First-principles data

| crystal | system | method | remark | Gibbs energy of activation at 25 °C taken as the largest increase from the reactants or any preceding minimum [kJ mol⁻¹] | log10 of the reaction rate per bond in 1/s from the Eyring equation at 25 °C with 1 M etchant |
|---|---|---|---|---|---|
| aqueous oxidation of the Si-Si bond of SiF3-SiH2CH3 (a cluster model of carbon-doped silicon) by H2O2 | reactants plus 3 explicit H2O, etchant conc. 1 M, multistep oxidative route | r2SCAN-D4/SMD//B3LYP-D4 | this method missed its lab check | 25.5 | 8.3 |